Computed values

At the HSE06 ΔSCF on r2SCAN+rVV10 geometries level, an O atom (bonded to H and C, and to Hf of the surface; donating an H bond to O) of intact adsorbed EtOH on hydroxylated monoclinic HfO2(-111) surface (2.3 terminal OH/nm², 2.3 bridging OH/nm²) (θ = 0.76 nm⁻²) (remark: its lab check passed, but had no case like this) shows an E_B(O 1s) (adsorbate-free surface E_vac = 0, calibrated to one experimental line) of 537.83 eV and an O 1s BE shift from the substrate signal of 2.64 eV. At the r2SCAN ΔSCF on r2SCAN+rVV10 geometries level, a surface O atom (bonded to H and Si, and to Hf of the adsorbate; 3.4 Å below the adsorbate-free surface's top heavy atom) beside intact adsorbed HfCl4 on α-cristobalite SiO2(101) with 2.4 OSiMe3 and 2.4 OH per nm² (coverage 0.61 per nm²) (remark: its lab check passed, but had no case like this; one of several forms of this termination) shows an E_B(O 1s) (adsorbate-free surface E_vac = 0, calibrated to one experimental line) of 538.90 eV, an O 1s BE shift from the substrate signal of 1.64 eV, an O 1s BE shift from the substrate line (initial-state part only) of 1.72 eV and a final-state term of ΔE_B(O 1s) relative to the substrate peak of -0.08 eV. At the HSE06 ΔSCF on r2SCAN+rVV10 geometries level, an O atom (in CH3O3S, which has no bond to the surface; bonded to S; accepting 2 H bonds from O) of reacted MeSO3H (split into CH3O3S (with no bond to the surface) and H (on O)) on hydroxylated α-Al2O3(0001), with 15.3 bridging OH per nm² (coverage 0.73 per nm²) (remark: its lab check passed, but had no case like this; other products may be lower) shows an E_B(O 1s) (adsorbate-free surface E_vac = 0, calibrated to one experimental line) of 536.09 eV and an O 1s BE shift from the substrate signal of 1.93 eV.